First-principles data

formula & system & method & remark & result \\
\hline
clean (111) surface of platinum & Al atom (in CH3Al; bonded to C, and to 3 Pt of the surface) of reacted AlMe3 (split into CH3Al (on Pt) and 2 × CH3 (on Pt)), coverage 0.94 per nm² & r2SCAN+rVV10 & other products may be lower & interatomic distance between bonded Al and C atoms 1.94 Å; shortest Al(adsorbate)–Pt(surface) bond length 2.42 Å; longest Al–Pt bond length to the surface 2.45 Å; height above the topmost non-hydrogen atom of the adsorbate-free surface 1.9 Å \\
pristine α-Al$_2$O$_3$(0001) & Al atom (bonded to C and 2 Cl, and to 3 O of the surface) of intact adsorbed AlMeCl2, coverage 0.73 per nm² & r2SCAN+rVV10 & - & interatomic distance between bonded Al and C atoms 2.16 Å; minimum Al–Cl bond length 2.42 Å; longest Al–Cl bond 2.43 Å; shortest Al(adsorbate)–O(surface) bond length 1.86 Å; longest Al–O bond length to the surface 1.94 Å; height above the topmost non-hydrogen atom of the adsorbate-free surface 1.1 Å \\